ωB97M-V//ωB97X-D3(BJ) predicts that the gas-phase ion-pair formation e⁻ + GaH(OMe)2 → Ga(OMe)2⁺ + H⁻ + e⁻ (remark: not checked against measurements) has a thermochemical threshold energy at 0 K of 10.03 eV.

PBE0-D3(BJ)//ωB97X-D3(BJ) gives the dissociative (e,2e) reaction of gas-phase FeCl2(CO)3 leading to neutral FeCl(CO)3 and the Cl⁺ ion (remark: not checked against measurements; a ground state's spin is unsure) a thermochemical threshold energy at 0 K of 15.69 eV.

B2GP-PLYP-D3(BJ)//ωB97X-D3(BJ) gives the gas-phase ion-pair formation e⁻ + RuCp(allyl) → Ru(allyl)⁺ + Cp⁻ + e⁻ (remark: not checked against measurements) a thermochemical threshold energy at 0 K of 9.45 eV.

PBE0-D3(BJ)//ωB97X-D3(BJ) gives the gas-phase dissociative ionization e⁻ + AlMe2(NH3) → AlMe2 + NH3⁺ + 2 e⁻ (remark: not checked against measurements) a thermochemical threshold energy at 0 K of 10.87 eV.

ωB97M-V//ωB97X-D3(BJ) predicts that the gas-phase dissociative electron attachment e⁻ + SnCl3(dmae) → SnCl2(dmae) + Cl⁻ (dmae: 2-dimethylaminoethoxo) (remark: not checked against measurements) has a thermochemical threshold energy at 0 K of 0.03 eV.

PBE0-D3(BJ)//ωB97X-D3(BJ) predicts that the gas-phase dissociative ionization e⁻ + SiMe(NHMe) → SiMe⁺ + NHMe + 2 e⁻ (remark: not checked against measurements) has a thermochemical threshold energy at 0 K of 11.25 eV.

B2GP-PLYP-D3(BJ)//ωB97X-D3(BJ) predicts that the gas-phase dissociative electron attachment e⁻ + WF5(OtBu) → WF4(OtBu) + F⁻ (remark: not checked against measurements) has a thermochemical threshold energy at 0 K of 1.77 eV.

r2SCAN-D4//ωB97X-D3(BJ) gives electron-impact ion-pair formation from gas-phase SiF2 giving SiF⁺ and F⁻ (remark: not checked against measurements) a thermochemical threshold energy at 0 K of 10.80 eV.

CCSD(T)//ωB97X-D3(BJ) predicts that the gas-phase dissociative ionization e⁻ + butyrolactone → C4H5O2⁺ (SMILES O=C1[CH]CCO1) (rearranged) + H + 2 e⁻ (parent molecule: γ-butyrolactone) has a thermochemical threshold energy at 0 K of 12.59 eV.

B2GP-PLYP-D3(BJ)//ωB97X-D3(BJ) predicts that the gas-phase dissociative ionization e⁻ + Cu(nacnac)(NH3) → Cu(NH3) + nacnac⁺ (rearranged) + 2 e⁻ (nacnac: N,N'-dimethyl-2,4-pentanediiminato) (remark: not checked against measurements) has a thermochemical threshold energy at 0 K of 8.30 eV.

PBE0-D3(BJ)//ωB97X-D3(BJ) gives the gas-phase ion-pair formation e⁻ + SiCl2(OtBu) → SiCl(OtBu)⁺ + Cl⁻ + e⁻ (remark: not checked against measurements) a thermochemical threshold energy at 0 K of 7.93 eV.

B2GP-PLYP-D3(BJ)//ωB97X-D3(BJ) gives the gas-phase dissociative electron attachment e⁻ + AlCl2(Me-amd) → AlCl(Me-amd)⁻ + Cl (Me-amd: N,N'-dimethylacetamidinato) (remark: not checked against measurements) a thermochemical threshold energy at 0 K of 4.53 eV.

PBE0-D3(BJ)//ωB97X-D3(BJ) predicts that the gas-phase dissociative ionization e⁻ + GeCl2Br2 → GeClBr2⁺ + Cl + 2 e⁻ (remark: not checked against measurements) has a thermochemical threshold energy at 0 K of 11.88 eV.

B2GP-PLYP-D3(BJ)//ωB97X-D3(BJ) gives the gas-phase dissociative electron attachment e⁻ + SiMe2 → SiMe⁻ + CH3 (remark: not checked against measurements) a thermochemical threshold energy at 0 K of 2.31 eV.

PBE0-D3(BJ)//ωB97X-D3(BJ) predicts that the gas-phase dissociative electron attachment e⁻ + CuCp2 → CuCp⁻ + Cp (remark: not checked against measurements; a structure keeps a stray imaginary mode) has a thermochemical threshold energy at 0 K of 1.21 eV.

ωB97M-V//ωB97X-D3(BJ) gives the gas-phase dissociative ionization e⁻ + HfCp2Br → HfCpBr⁺ + Cp + 2 e⁻ (remark: not checked against measurements) a thermochemical threshold energy at 0 K of 11.09 eV.